DFT results

1. monoclinic In2ZnS2Se2 [C2]: HSE06 lattice constant a 7.921 Å, lattice constant b 11.43 Å, lattice constant c 5.661 Å, density 4.688 g/cm³, mean distance to the nearest neighbour 2.436 Å, β of the conventional cell 134.4 °
2. D019 GaFe3, uniaxially strained by +0.8% along [0001]: PET-OMat-S (machine-learned potential) energy relative to the unstrained cell 0.523 meV/atom, uniaxial stress, positive in tension 1.755 GPa
3. CdP2 [Pna21], -0.5% uniaxial strain along [010]: r2SCAN energy relative to the unstrained cell 0.109 meV/atom, uniaxial stress, positive in tension -0.304 GPa
4. Ca3GaO [Pm-3m]: r2SCAN density of states within about 0.2 eV of the Fermi level 0.659 states/eV per atom